Formula  System  Functional  Remark  Result
amorphous Al2O3 with 7.2 OH per nm²  surface O atom (bonded to Cl of the adsorbate; accepting an H bond from O; 0.3 Å below the adsorbate-free surface's top heavy atom) beside reacted ClF3 (split into ClFO (with O from the slab, with no bond to the surface) and 2 × F (on Al)), coverage 0.90 per nm²  r2SCAN ΔSCF on r2SCAN+rVV10 geometries  its lab check passed, but had no case like this; one small patch, and a learned potential made the glass; the surface is metastable, as it has a lower form; other products may be lower  initial-state term of ΔEB(O 1s) relative to the substrate line 2.26 eV
hydroxylated α-cristobalite SiO₂(101) (single silanols, 4.9 OH/nm²)  N atom (in C6H20Hf2N3O3; bonded to 2 C and Hf; one of 3 alike) of the adsorbed product of the step Hf-O-H* + Hf(NMe2)4 → Hf-O-Hf(NMe2)3* + HNMe2 (earlier: HfCl4 binds at O-H and loses Cl as HCl, then H2O replaces the grafted group's Cl with OH, releasing HCl (three times)), adsorbed at a surface density of 0.61 × 10¹⁴ per cm²  r2SCAN ΔSCF on r2SCAN+rVV10 geometries  not checked against measurements; the product may have lower forms  N 1s core-level shift with respect to N bound to 2 C and Hf in gas-phase Hf(NMe2)4 -0.03 eV; ΔBE_initial(N 1s) relative to N bound to 2 C and Hf in gas-phase TDMAHf 0.56 eV; screening contribution ΔE_scr to the N 1s XPS shift from N with 2 C and one Hf as nearest neighbours in Hf(NMe2)4 vapour -0.59 eV